DFT results

DFT-HSE06 predicts that SiGeSb (P-3m1) has a calculated band gap of 0.00 eV.
PET-OMAD-S (machine-learned potential) gives ZrCuAg (I4mm) (remark: without LO-TO splitting) a highest Γ-point phonon frequency of 215 cm^-1.
DFT (LDA) gives Mg2Pt3Zn3 (Amm2) an average DOS within approximately ±0.2 eV of the Fermi level of 0.242 states/eV per atom.
sX-LDA gives BaS (R3m) a calculated smallest direct gap of 2.988 eV. In the lab, BaS (phase not stated) shows a smallest direct gap of 3.94 eV (2 K, at X).
vdW-DF-C09 gives RbCl2F (P4/mmm) (+0.5% uniaxial strain along [100]) a min. optical phonon freq. at Γ (imag. as negative) of 56.36 cm^-1.
PBEsol+DMFT predicts that RbTcF6 (Fm-3m) (remark: doubtful: the run may have ended in a false, metastable or unconverged electronic or spin state) has a m*/m_band of 4.280.
DFT-PBEsol gives Li2SrOsO6 (Fm-3m) (remark: doubtful) a directionally averaged hole effective mass (harmonic mean) of 2.825 mₑ.
r2SCAN+rVV10 gives TaNb2MoCo2 (Fmm2) a formation energy of -0.09 eV/atom.